Computed values

| Compound | Space group | System | Method | Remark | Result |
|---|---|---|---|---|---|
| zircon (ZrSiO<sub>4</sub>) | - | oxygen divacancy (Va<sub>O</sub>–Va<sub>O</sub>), charge -3, spin 1/2, about C1 symmetry, nucleus: Zr with 6 O at 2.20 to 2.68 Å and 1 Zr at 3.09 Å, with the most spin | r2SCAN on HSE06 geometries | hardly checked against measurements for such a metal; much of the isotropic part may be the PAW potential's error; the isotropic part is numerically unsure by about 3 MHz; the orbital term is left out, and may be large; the isotropic part lacks core polarization; in a test radical the isotropic part was over 25% off the all-electron value | isotropic ⁹¹Zr HFCC 58.4 MHz |
| otherwise clean InN(11-20) surface | - | reaction Cl* + H* → HCl(g) (recombinative desorption) at two bonded surface atoms (In-Cl and N-H), 1.40 nm² surface cell | HSE06-D3(BJ)//r2SCAN+rVV10 | r2SCAN+rVV10 missed its lab check on barriers; no saddle was found | energy barrier 2.79 eV |
| MoSi2 | P6222 | cleavage on the (10-11) plane, C40 structure, a cut that shares one atomic plane's atoms between the two sides, with Si outermost on both sides | r²SCAN | r2SCAN probably overstates the clean faces' magnetism; treated as a metal, though r2SCAN gives it a small gap; this cut was chosen for its relaxed work, and a flat one may break fewer bonds | maximum local magnetic moment at a rigid opening of 3.6 Å 0.21 μB; maximum local magnetic moment at large rigid separation 0.24 μB |
| monoanion [Hf(HPO<sub>4</sub>)<sub>2</sub>(OH)(H<sub>2</sub>O)<sub>2</sub>]⁻ in water solution | - | pentagonal bipyramidal, singlet, ligand bound by 4 phosphoryl O, protonated at phosphoryl O ×2; ligand, in any protonation state: phosphate | ωB97M-V/SMD//B3LYP-D4 with no outer waters | - | minimum Hf–O(phosphoryl) Wiberg bond order 0.50; maximum Wiberg bond index between Hf and ligand phosphoryl O 0.52; WBI(Hf–OH) 0.89; smallest Hf–O(water) Wiberg bond index (WBI) 0.31; maximum Hf–OH₂ Wiberg bond index 0.36 |
| clean (10-10)-oriented GaN surface | - | O atom (bonded to N, and to Ga of the surface) of intact adsorbed N2O, 1.01 nm⁻² coverage | r2SCAN on r2SCAN+rVV10 geometries | - | ground-state q<sub>Bader</sub>(O) -0.74 e; Bader charge on O in the core-hole state, including the charge of the hole -0.44 e; Bader electron gain ΔN of the adsorbate in response to core ionization (overestimates the transferred charge) 0.42 |
| the reaction Rh(acac)3* → Rh(CH3C(O)CHC(CH2)O)(acac)2* + H* on Rh(211) precovered with 0.6 CH3 per nm² | - | 1.78 nm² cell, acac: acetylacetonate | optB88-vdW//rev-vdW-DF2 | the same calculation in rev-vdW-DF2 missed its lab check on clean surfaces' barriers; any barrier to entering the layer is left out | transition-state energy referenced to the vapor-phase reactant -2.34 eV |
| polar orthorhombic (Pca21) Hf<sub>0.5</sub>Zr<sub>0.5</sub>O<sub>2</sub> with Sr on 3.12% of the cation sites and Ta on 6.25% of the cation sites | - | fully relaxed, one Zr<sub>15</sub>Hf<sub>14</sub>Ta<sub>2</sub>SrO<sub>64</sub> SQS, uniform shift-across (SA) switching path through Pbcm, O passing through the cation planes | r2SCAN+rVV10 | not checked against measurements | transition-state energy for polarization switching, relative to the initial polar state 139.8 meV per formula unit; ΔE between final and initial polarization states, E<sub>final</sub> − E<sub>initial</sub>, with dopants kept on their original sites -1.0 meV per formula unit; spontaneous polarisation along c, taken as half the switched charge 66.9 μC/cm² |
| SrHfO<sub>3</sub> (perovskite, 8 f.u. cell, 1 Zn in place of Sr) | - | at zero stress, Pm phase, pseudocubic a ≤ b ≤ c | PBEsol on r2SCAN+rVV10 geometries | not checked against measurements | mean Z*<sub>aa</sub>(Sr) 2.51 e; bb component of the Born effective charge tensor averaged over Sr sites 2.51 e; mean Sr Born charge Z* parallel to the c axis 2.49 e; mean Z*<sub>aa</sub>(Zn) 2.35 e; bb component of the Born effective charge tensor averaged over Zn sites 1.85 e; mean Zn Born charge Z* parallel to the c axis 2.24 e |
| Si<sub>3</sub>N<sub>4</sub>/Al<sub>0.25</sub>Ga<sub>0.75</sub>N structure with polar interfaces | - | N atom (bonded to 2 Si at 1.70 to 1.73 Å and 1 Ga at 1.86 Å; 2.9 Å from the defect's centre; 1.1 Å into the amorphous Si3N4 from the interface at the metal face (0001) of Al0.25Ga0.75N) at an N dangling bond (backed by two Si and one Al) with Se in place of the N (charge 0; 1.4 Å into the amorphous Si3N4 from the interface at the metal face (0001) of Al0.25Ga0.75N) in a stack | r2SCAN ΔSCF on HSE06 geometries | atoms' shifts narrowly missed their lab check; one small model of the interface; includes this model's interface dipole | N 1s CLS vs. the mean BE in the defect-free Al<sub>0.25</sub>Ga<sub>0.75</sub>N interior -0.60 eV |
| short-circuited Pt(001)/PbTiO<sub>3</sub>(001)/Pt(001) capacitor with a tetragonal P4mm film | - | 17 cation planes, TiO<sub>2</sub>-terminated, fcc Pt strained to the film, abrupt single-domain model, Al in place of all the outermost cations at the top interface, polarized toward the top interface | TASK on r2SCAN+rVV10 geometries | not checked against measurements; carriers spilled into the film in r2SCAN+rVV10, so barriers and fields reflect a pinned band edge, not the interface | Φ<sub>n</sub>(top interface) − Φ<sub>n</sub>(stoichiometric top interface) -0.58 eV |
| Sn-doped BAs (F-43m, 5.7×10²⁰ cm⁻³, 1.56% of B sites substituted) | - | neutral dopants on a regular lattice, r2SCAN cell of the dopant-free crystal, SOC off | r²SCAN | not checked against measurements | valence-band shift ΔE<sub>v</sub> relative to the undoped crystal, aligned at the host cores -0.003 eV; retained spectral weight at the valence band maximum (VBM) 98 %; fraction of the valence band edge state on tin 1.5 %; CBM energy of the doped crystal relative to the pristine CBM, after alignment at the host cores -0.061 eV; fraction of spectral weight preserved at the conduction band edge 98 %; percentage contribution of tin to the conduction band minimum (CBM) 3.0 % |
| CuAu-ordered Ga<sub>0.5</sub>Al<sub>0.5</sub>As | P-4m2, tetragonal | B in an interstitial position (B<sub>i</sub>), chemically ordered alloy | DD-RSH-CAM | - | d<sub>NN</sub>(B–As) at q = 0 1.92 angstrom |